First-principles data

[ωB97X-D3(BJ)] the reactant complex of the gas-phase protolysis ScBr3 + PH3 → Sc(PH2)Br2 + HBr, singlet: distance between the Sc and Br atoms whose bond is broken in the reaction = 2.43 angstrom, bond order (Mayer) of the Sc–Br bond broken on going from reactants to products = 1.04, distance between the H and P atoms whose bond is broken in the reaction = 1.41 angstrom, bond order (Mayer) of the H–P bond broken on going from reactants to products = 0.96, scandium–phosphorus distance for the bond that the reaction forms = 2.66 angstrom, Sc-P Mayer bond order (bond formed by the reaction) = 0.53
[ωB97X-D3(BJ)] insertion reaction ScBr3 + SiF2 → Sc(SiBrF2)Br2 in the gas phase (remark: a species has a lower isomer; the bond is only partly broken in the product): product Sc-Br distance for the bond that was broken = 2.57 angstrom, residual Sc···Br Mayer bond order in the product after cleavage of that bond = 0.67, length of the newly formed Sc–Si bond in the product = 2.64 angstrom, Sc–Si Mayer bond order in the product (new bond) = 0.74, length of the newly formed Si–Br bond in the product = 2.53 angstrom, Si–Br Mayer bond order in the product (new bond) = 0.59